compound & system & theory & remark & areal density of O(film)–Mo(electrode) contacts [per nm²] & smallest interatomic separation between film-side O and electrode-side Mo [Å] & mean interfacial bond length between film O and electrode Mo [Å] & areal density of Hf(film)–Mo(electrode) contacts [per nm²] & smallest interatomic separation between film-side Hf and electrode-side Mo [Å] & mean interfacial bond length between film Hf and electrode Mo [Å] \\
\hline
short-circuited Mo(110)/Hf0.5Zr0.5O2(001)/Mo(110) capacitor with a polar Pca2_1 film & 8 cation planes thick, ordered alloy, bcc Mo strained to fit the film, abrupt single-domain model, polarization counted from cubic fluorite, with 1/2 H added for each outermost cation at its top interface, polarized toward the top interface, at the interface that the polarization points away from & r2SCAN+rVV10 & not checked against measurements & 18.9 & 2.07 & 2.18 & 12.6 & 2.94 & 3.41 \\